A phosphorus dopant on a sulfur site in a sheet of GeSSe (1 in every 12 substituted) was studied in DFT-PBEsol (remark: doubtful), where its vacuum work function equals 5.9 eV.